First-principles data

formula  symmetry  case  functional  theoretical width of the largest electronic gap close to EF [eV]  theoretical occupied-unoccupied gap [eV]
Sr3Ca3As4P2  P-62m  neutral As-on-P antisite, 36-atom cell  r²SCAN  0.410  0.410
rhombohedral SnGe3Si6  R3m  -  HSE  0.559  0.559